At the TASK level, Sb₂TeO₆ (space group Ccce, no. 68) shows a calculated band-gap energy of 2.01 eV. At the HSEsol level, ScInAl2N4 (space group P4/mmm) shows a calculated band-gap energy of 2.59 eV.